Computed values

crystal	case	method	remark	Bader charge of Ru (ground state) [e]	Bader charge of Ru (with the core hole, counting its charge) [e]
pristine Ru(0001)	surface Ru atom (bonded to 9 Ru, and to O and C of the adsorbate; level with the adsorbate-free surface's top heavy atom; one of 3 alike) beside intact adsorbed Cr(CO)6, adsorbed at a surface density of 0.99 × 10¹⁴ per cm²	r²SCAN on r²SCAN+rVV10 geometries	at best metastable, as a reacted form is lower	0.20	-0.12